Simulation summary

Li2CdSn in F-43m
functional: hybrid DFT (HSE06)
theoretical E_g: 0.0 eV